crystal, space group, case, method, remark, average N–W bond length over 3 bonds to the defect N [Å], total magnetic moment (spin contribution) [Bohr magnetons]
2H-WSe2, P63/mmc, "N on Se's site next to a vacancy of Se, 2H polytype, at the measured lattice, charge -1, C1 symmetry", r²SCAN, the ground state's spin is unsure, 2.011, 0